Computed values

Calculations on Al6Nb2Ni3Rh (space group I4mm, #107) (at 10 GPa) with PET-MAD-S 1.6 (machine-learned potential) yield a lowest zone-centre optic mode frequency (negative when imaginary) of 137.3 1/cm.
Calculations on Ag2HfSeTe2 (space group Cmc21, #36) with hybrid DFT (HSE06) yield an atomic volume of 26.5 Å³/atom.